HSE06 on r²SCAN geometries predicts that an O atom (bonded to 2 In and 2 Ga; 3.12 Å from the defect) at an O vacancy (charge 0; the missing O was bonded to 2 Ga and 1 Zn; nearest metals Ga at 1.4 Å, Ga at 1.6 Å, Zn at 2.2 Å, Ga at 3.3 Å and In at 3.3 Å) in amorphous InGaZnO4 of low density (5.24 g/cm³) (remark: such values missed their lab check; a learned potential made the glass) has a quadrupole coupling C_Q of ¹⁷O of 3.91 MHz.